Crystal & System & Functional & Remark & Result \\
\hline
amorphous indium gallium oxide with an atomic In:Ga ratio of 1:2 & O atom (bonded to 1 In and 2 Ga at 1.85 to 2.10 Å) (the lower in coupling of 2 such), melt-quench model no. 7, without defects & DFT-r2SCAN & such values missed their lab check; a learned potential made the glass & quadrupole coupling C_Q of ¹⁷O 5.15 MHz; field-gradient asymmetry η 0.19 \\
amorphous indium gallium oxide with an atomic In:Ga ratio of 1:5 & O atom (bonded to 2 In and 1 Ga at 1.82 to 2.08 Å), melt-quench model no. 5, without defects & DFT-r2SCAN & such values missed their lab check; a learned potential made the glass & quadrupole coupling C_Q of ¹⁷O 4.78 MHz; field-gradient asymmetry η 0.34 \\
amorphous gallium zinc oxide with an atomic Ga:Zn ratio of 2:1 & O atom (bonded to 1 Ga and 2 Zn; 3.02 Å from the defect) at an O vacancy (charge 0; the missing O was bonded to 2 Ga and 1 Zn; nearest metals Ga at 1.4 Å, Zn at 1.7 Å, Ga at 1.8 Å, Zn at 3.3 Å and Ga at 3.5 Å) & LAK on r²SCAN geometries & such values missed their lab check; a learned potential made the glass & quadrupole coupling C_Q of ¹⁷O 4.71 MHz \\
amorphous In-Ga-Zn oxide (In:Ga:Zn = 2:3:1) & O atom (bonded to 3 In and 1 Ga; 3.51 Å from the defect) at interstitial H (charge -1; as H on metal; nearest metals Ga at 1.5 Å, Ga at 2.5 Å, Ga at 2.7 Å, In at 2.9 Å and In at 3.2 Å) & DFT-r2SCAN & such values missed their lab check; a learned potential made the glass; usually not the lowest form at this charge & quadrupole coupling C_Q of ¹⁷O 2.14 MHz; field-gradient asymmetry η 0.62 \\